{"formula": "BaIrGeBi", "sg": "P4/nmm", "case": "193Ir nuclear gamma resonance (NGR) spectrum", "xc": "r2SCAN+rVV10", "isomer shift against Ir metal (Ir) [mm/s]": -0.44}